First-principles data

InGaZnO$_4$ (amorphous), Ga atom (bonded to 4 O at 1.80 to 1.92 Å), defect-free, quenched sample 3 by LAK on r2SCAN geometries (remark: such values missed their lab check; a learned potential made the glass) → ⁷¹Ga QCC (C_Q) -30.4 MHz